Simulation summary

According to r2SCAN, cubic Ti₃Ge (space group Pm3̄n) has a cell volume per atom of 16 Å³/atom.